Simulation summary

Q: What does GGA-PBEsol give for Mg2Zn4InGa3O12 (space group Pm)?
A: The mean separation ⟨d⟩ between indium and its 5 closest neighbors is 2.053 angstrom and the mean separation ⟨d⟩ between gallium and its 5 closest neighbors is 2.031 angstrom.